DFT results

When monoclinic hafnium vanadium niobium nitride (HfVNb2N4) (space group P2/m) is calculated with SevenNet-0 (machine-learned potential), the formation energy from the elements is -1.14 eV atom⁻¹.
When rhombohedral Si3C (space group R3m) (-3% uniaxial strain along [0001]) is calculated with r2SCAN (remark: doubtful), the strain energy is 13.03 meV/atom.